When ordered AlP0.5Sb0.5 (Pmc2_1) (uniaxial strain ε = +1.2% along [001]) is calculated with LDA, the E_strain is 1.358 meV per atom and the stress along the uniaxial loading direction (positive for tension) is 1.520 GPa. We ran r2SCAN on Hg2Mg2SSe3 (P3m1) (-3% equibiaxial strain in (10-10)) (remark: without LO-TO splitting) and found that its maximum zone-center phonon frequency (no LO-TO splitting) is 357 cm-1. When SnZnSe2 (R3m) is calculated with rVV10, the reciprocal of the direction-averaged inverse hole effective mass is 0.372 m_0, the Voigt–Reuss–Hill shear modulus is 13.04 GPa, the Young's modulus (Voigt–Reuss–Hill average) is 33.84 GPa, the c11 is 65.86 GPa and the c12 is 24.20 GPa. When SnHgAg2S4 (I-42m) (uniaxial [001] strain of +1%, laterally clamped) is calculated with r2SCAN, the E_strain is 0.538 meV per atom and the stress along the uniaxial loading direction (positive for tension) is 0.694 GPa.